Calculated properties

amorphous InGaZnO4 of low density (5.24 g/cm³), H atom (neighbours Zn at 1.74 Å (which has 3 O), In at 1.94 Å (3 O); nearest O at 3.05 and 3.08 Å) at an O vacancy holding one H (charge 0; as H on metal; the missing O was bonded to 2 In and 2 Zn; nearest metals In at 1.8 Å, In at 2.2 Å, Zn at 2.3 Å, Zn at 2.5 Å and Ga at 4.0 Å)
functional: r²SCAN
remark: not checked against measurements; a learned potential made the glass; this form is never the stable one in HSE06
¹H isotropic hyperfine coupling constant: 149 MHz
principal value of A(¹H) with the smallest magnitude: 146 MHz
¹H hyperfine interaction along the principal axis of second-strongest coupling: 148 MHz
¹H HFCC (largest-magnitude principal component): 154 MHz